Computed values

With PBEsol ΔSCF on r²SCAN+rVV10 geometries, we obtain for a surface F atom (bonded to 2 Hf, and to Zr of the adsorbate; 0.4 Å below the adsorbate-free surface's top heavy atom; F-Hf 2.13 to 2.18 Å, F-adsorbate Zr 2.26 Å) beside intact adsorbed Zr(NMe2)4 on F-terminated m-HfO<sub>2</sub>(-111) (18.3 F nm⁻²) (0.76 nm⁻² coverage) (remark: its lab check passed, but had no case like this; the surface is metastable, as it has a lower form; a bond of the surface opens) a core-level F 1s binding energy (from the vacuum level of the adsorbate-free surface, calibrated to one measured line) of 693.14 eV. With r²SCAN+rVV10, we obtain for the reaction O-GeMe3* + H → O-GeMe2* + CH4 (ligand's removal by a hydrogen atom; following O-H* + GeMe4 → O-GeMe3* + CH4; the grafted Ge is bonded to one O of the surface) on α-cristobalite SiO2(101) with 4.9 single silanols per nm² (1.63 nm² cell) a zero-point correction to the activation barrier (from the adsorbed state) of 0.05 eV, a zero-point correction to the transition-state energy (relative to the separated reactants) of 0.09 eV, a zero-point correction to the adsorption energy before reaction of 0.04 eV and a zero-point correction to the reaction energy (from the separated reactants to the separated products) of 0.20 eV.